Simulation summary

Q: What does PBEsol give for Ni/Rh(100), single adatom at a close-packed step?
A: The d(Rh)_min at the bottom of the step is 2.42 Å, the Bader atomic charge at the step foot is 0.16 e and the absolute Hirshfeld spin magnetic moment at the base of the step is 0.34 μ_B.